According to MACE-MPA-0 (machine-learned potential), Zr$_{5}$In (Cmmm) (remark: without LO-TO splitting) has a top optical phonon of 133 cm⁻¹.